DFT results

| Crystal | Space group | Method | Volume [Å³ per atom] |
|---|---|---|---|
| BaIn5 | P6/mmm | OFR2 | 28.4 |